* Sc3TiN4 (Cmmm): r²SCAN a-axis length 6.262 Å, b 8.830 Å, unit-cell parameter c 3.122 Å, ρ_calc 4.593 g/cm^3, mean nearest-neighbour (NN) spacing 2.183 Å
* AlSiCN (P3m1), +2.4% biaxial strain parallel to (0001): LDA static dielectric constant ε0 10.3
* ScZr2N2 (Immm): MACE-MPA-0 (machine-learned potential) (remark: without LO-TO splitting) maximum zone-center phonon frequency (no LO-TO splitting) 470 1/cm
* BaZnBO3F (P-6), +1% biaxial strain in the (11-20) plane: PBEsol energy relative to the unstrained structure 1.126 meV per atom, mean in-plane normal stress in the tension-positive convention 1.323 GPa
* Hf2Pd2LiAg (Amm2): BEEF-vdW mean atomic volume 17.7 Å3/atom
* MnTlAl2 (I4/mmm): HSE06 (remark: not the ground state) minimum optical phonon frequency ω_min at the Γ point (imaginary modes negative) 64.85 1/cm
* Na2TaBiO6 (R3): HSE06 mean atomic volume 12.3 Å3/atom
* RbY2InS4 (P-6m2), -1% biaxial strain parallel to (11-20): HSE06+BSE real part of the complex refractive index at 589 nm with excitonic effects 2.813
* BaCuGe2 (R-3m): AM05 (remark: doubtful: the average over energy may be far from the value at the Fermi level itself, and can even change the other way) DOS within ~0.2 eV of EF 0.353 states/eV per atom
* Ba2La4SO7 (R3m), biaxially strained by +4.5% in the (0001) plane, cell otherwise fixed: HSE06 (remark: without LO-TO splitting) maximum zone-center phonon frequency (no LO-TO splitting) 440 1/cm
* In6NP4As (P3m1), under 2 GPa: r²SCAN (remark: without LO-TO splitting) maximum zone-center phonon frequency (no LO-TO splitting) 514 1/cm
* CdPbSeTe (P3m1), under 3 GPa: PET-OMat-S+D3(BJ) (machine-learned potential) (remark: without LO-TO splitting) maximum zone-center phonon frequency (no LO-TO splitting) 178 1/cm
* WCu2Ag (P4/mmm): PET-MAD-S 1.6 (machine-learned potential) minimum optical phonon frequency ω_min at the Γ point (imaginary modes negative) 89.73 1/cm
* ordered MgSe0.5Te0.5 (R-3m): HSE06 calculated Eg 1.14 eV
* SnHfO3 (R3m), started as R3c: PBEsol formation energy from the elements -2.56 eV per atom
* Na4Zn (I4/mmm): AM05 mean atomic volume 29.6 Å3/atom